With HSE06, we obtain for a neutral H-site vacancy (4-fold site) in ScCoH3 (Cmcm, No. 63) (40 atoms/cell) an average DOS within approximately ±0.4 eV of the Fermi level of 0.113 states/eV per atom.